diamond cubic Si (space group Fd-3m) / DFT-r2SCAN / density: 2.31 g/cm³ / energy above competing phases: 0 meV/atom / cohesive energy: 4.67 eV/atom [expt.: density 2.33 g/cm³ (cubic, 298 K), cohesive energy 4.64 eV per atom (diamond, 0 K)]